Calculated properties

Crystal; Symmetry; Theory; Average volume per atom [A^3/atom]
Tl2SrSnO6; R3; r²SCAN; 15
Y2CI2; P-3m1; r2SCAN+rVV10; 27
BaCuCm2O5; P4/mbm; r2SCAN+U; 14
Rb2AuTaSe4; Fddd; r2SCAN+rVV10; 31